Within DFT (r2SCAN), Gd$_{2}$Pt (Pnma) is found to have a volume-normalized absorption cross section of a small nanosphere in water (400–700 nm) of 21 μm²/μm³ and a volume-normalized absorption cross section of a small nanosphere in water (700–1350 nm) of 5.9 μm²/μm³.